[LDA] NiRu₂Y₃ (space group P4/mmm, tetragonal), (101) facet, 9.6 Å thin film (remark: doubtful: it includes the strain energy of another functional's geometry): E_surf = 1.9 J m⁻²
[CHGNet 0.3.0 (machine-learned potential)] CoEuO₃ (space group Pnma, orthorhombic), (100) facet, 10.6 Å thin film: E_surf = 0.5 J m⁻²
[r2SCAN+rVV10] PbSr₂Ge₂ (space group Cmmm, orthorhombic), (100) facet, 6.0 Å thin film: E_surf = 0.9 J m⁻²
[r²SCAN] delafossite PdRhO₂, (101̄0) facet, 4.4 Å thin film: E_surf = 1.4 J m⁻²
[LDA] Zr₂HfN (space group Immm, orthorhombic), (010) facet, 6.6 Å thin film: E_surf = 2.1 J m⁻²
[PET-MAD-S 1.6 (machine-learned potential)] Zr₄ScN₅ (space group I4/m, tetragonal), (110) facet, 5.1 Å thin film: E_surf = 2.5 J m⁻²
[GGA-PBEsol] NaPSe₃ (space group C2/m, monoclinic), (010) facet, 11.5 Å thin film: E_surf = 0.2 J m⁻²
[PET-OMat-S (machine-learned potential)] rock-salt neodymium nitride, (110) facet, 5.3 Å thin film: E_surf = 1.9 J m⁻²